- CHCHCCO adsorbed on Ru(10-15): RPBE//rev-vdW-DF2 (remark: the same calculation in rev-vdW-DF2 missed its lab check) formation energy E$_{f}$ with respect to gaseous CH$_{4}$, H$_{2}$O and H$_{2}$ 5.58 eV
- CHCC adsorbed on Cu(111): optB88-vdW//rev-vdW-DF2 (remark: the same calculation in rev-vdW-DF2 missed its lab check) reaction energy of formation from gaseous CH$_{4}$ and gaseous H$_{2}$ 6.00 eV
- interstitial H$_{2}$ molecule in amorphous In-Ga-Zn oxide (In:Ga:Zn = 4:2:3), mean over sites beside voids, Fermi level at the conduction band minimum, against H2 gas: HSE06 (remark: a learned potential made the glass; not checked against measurements) E$_{f}$(intact H$_{2}$, q = 0) 0.28 eV
- SiF$_{3}$/Mo(110) adsorption system: RPBE//rev-vdW-DF2 (remark: the same calculation in rev-vdW-DF2 missed its lab check) formation energy E$_{f}$ with respect to gaseous HF, SiH$_{4}$ and H$_{2}$ -4.06 eV
- V_O near the a-HfO$_{2}$/a-InGaZn$_{4}$O$_{7}$ interface, 3.7 Å into the amorphous HfO2 from interface 1, at a site bonded to 3 Hf, Fermi level at the VBM of amorphous InGaZn4O7, against O2 molecules: r2SCAN (remark: one site in one model; the defect moves or rebonds away from this site; not converged with the cell's size; a lower structure may be missing; not checked against measurements) ΔE$_{f}$, charge state +2 -1.24 eV
- Co(CO)(NO)/Co(0001) adsorption system: r2SCAN+rVV10//rev-vdW-DF2 (remark: the same calculation in rev-vdW-DF2 missed its lab check; a ligand is bound by another atom than usual) E$_{form}$ (ref. Co(s), CH$_{4}$(g), H$_{2}$O(g), NH$_{3}$(g), H$_{2}$(g)) 4.25 eV
- MoCl on tetragonal MoSi$_{2}$(112) with Si termination: RPBE//rev-vdW-DF2 (remark: the same calculation in rev-vdW-DF2 missed its lab check) formation energy relative to Mo(s), HCl(g) and H$_{2}$(g) -1.39 eV
- N_O in amorphous In-Zn oxide (In:Zn = 2:1), at an O site originally bonded to Zn at 1.90 Å, In at 2.05 Å, In at 2.08 Å, Fermi level at the conduction band minimum, against ½N2 and ½O2: r2SCAN (remark: a learned potential made the glass; not checked against measurements, and a related check on crystals missed; one site in one model; includes a lasting rearrangement of the glass) ΔE$_{f}$ (charge -1) 3.97 eV
- CCCCC adsorbed on Ru/Si-terminated CsCl-type RuSi(110): RPBE//rev-vdW-DF2 (remark: the same calculation in rev-vdW-DF2 missed its lab check) reaction energy of formation from gaseous CH$_{4}$ and gaseous H$_{2}$ 11.72 eV
- V_O near the a-Al$_{2}$O$_{3}$/a-SiO$_{2}$ interface, 0.6 Å into the amorphous Al2O3 from interface 1, at a site bonded to 1 Al + 1 Si, Fermi level at the VBM of amorphous Al2O3, against O2 molecules: HISS (remark: one site in one model; not checked against measurements) ΔE$_{f}$, charge state +1 2.96 eV, ΔE$_{f}$, charge state 0 5.70 eV
- low-density amorphous InGaZnO$_{4}$ (5.53 g/cm³) with one O atom replaced by F, at an O site originally bonded to Zn at 2.07 Å, In at 2.09 Å, In at 2.15 Å, Zn at 2.17 Å, Fermi level at the conduction band minimum, against ½F2 and ½O2: HSE06 (remark: a learned potential made the glass; not checked against measurements; one site in one model) ΔE$_{f}$ (charge +1) -0.91 eV
- N on O's site in amorphous In-Ga-Zn oxide (In:Ga:Zn = 3:2:1), at an O site originally bonded to Ga at 1.87 Å, Zn at 2.04 Å, Zn at 2.09 Å, In at 2.10 Å, Fermi level at the conduction band minimum, against ½N2 and ½O2: HISS (remark: a learned potential made the glass; not checked against measurements, and a related check on crystals missed; one site in one model; includes a lasting rearrangement of the glass) ΔE$_{f}$ (charge +1) 6.92 eV
- V_N near the Si$_{2}$N$_{2}$O/Si(001) interface, 1.7 Å into the amorphous Si2N2O from interface 2, at a site bonded to 3 Si, Fermi level at the VBM of Si, against N2 molecules: HSE06 (remark: one site in one model; not checked against measurements) ΔE$_{f}$, charge state 0 3.50 eV, ΔE$_{f}$, charge state -1 4.57 eV
- N on O's site in amorphous In-Ga-Zn oxide (In:Ga:Zn = 1:1:4), at an O site originally bonded to Ga at 1.84 Å, Ga at 1.88 Å, Zn at 2.02 Å, Zn at 2.25 Å, Fermi level at the conduction band minimum, against ½N2 and ½O2: HSE06 (remark: a learned potential made the glass; not checked against measurements, and a related check on crystals missed; a single hole may be bound too weakly; one site in one model) ΔE$_{f}$ (charge 0) 4.66 eV
- Ti(CH$_{2}$) adsorbate on Al-terminated γ-TiAl (110): optB88-vdW//rev-vdW-DF2 (remark: the same calculation in rev-vdW-DF2 missed its lab check) formation energy relative to Ti(s), CH$_{4}$(g) and H$_{2}$(g) 0.74 eV
- O interstitial in amorphous Ga-Zn-O (Ga:Zn = 2:1), at a site where it rests at charge 0 as a peroxide ion, with O bonded to Ga at 1.92 Å, Zn at 1.96 Å, and O bonded to Ga at 1.87 Å, Fermi level at the conduction band minimum, against ½O2: r2SCAN (remark: a learned potential made the glass; not checked against measurements, and a related check on crystals missed; one site in one model; the holes would rather be in the valence band) ΔE$_{f}$ (charge 0) 1.11 eV